DFT results

* cubic Cr (chromium) in Pm-3n, Pb at a substitutional site (Pb(Cr)) (14-fold site), site fraction 1/32: r2SCAN density of states within about 0.4 eV of the Fermi energy 0.781 states/eV per atom
* trigonal Y2ZnGa3 in P3m1: HSE06 density of states within about 0.4 eV of the Fermi energy 0.390 states/eV per atom
* cubic VZn7 in Fm-3m: HSE06 density of states within about 0.4 eV of the Fermi energy 0.260 states/eV per atom
* rhombohedral Co3AsO8 in R-3m: r2SCAN density of states within about 0.4 eV of the Fermi energy 0.472 states/eV per atom, spin polarization P close to the Fermi level -75.43 %, largest local spin magnetic moment μ_spin 0.477 μ_B
* monoclinic ordered TiS0.5Te1.5 in Pm, Bi substitutional on Te (Bi(Te)) (site 2 of 3), site fraction 1/12: r²SCAN+SOC density of states within about 0.4 eV of the Fermi energy 0.456 states/eV per atom
* Mg3ZrIr4 in Im-3m, neutral Mg vacancy, 32-atom cell: r2SCAN (remark: doubtful: the average over energy may be far from the value at the Fermi level itself, and can even change the other way) density of states within about 0.4 eV of the Fermi energy 0.443 states/eV per atom
* orthorhombic Nb3WC4 in Fmm2: HSE06 density of states within about 0.4 eV of the Fermi energy 0.436 states/eV per atom
* hexagonal TiNbCo6 in P-6m2: optPBE-vdW density of states within about 0.4 eV of the Fermi energy 1.300 states/eV per atom
* LaFeSi2 in P21/m: r2SCAN density of states within about 0.4 eV of the Fermi energy 0.515 states/eV per atom
* rhombohedral Au6Cu7 in R-3m, Li substitutional on Au (Li(Au)) (16-fold site), site fraction 1/24: r2SCAN density of states within about 0.4 eV of the Fermi energy 0.290 states/eV per atom
* hexagonal Sb2Te: vdW-DF-cx density of states within about 0.4 eV of the Fermi energy 0.161 states/eV per atom
* HfTi5AlC3 in R3m, Nb substituting for Hf, 1 in 4: rev-vdW-DF2 density of states within about 0.4 eV of the Fermi energy 0.520 states/eV per atom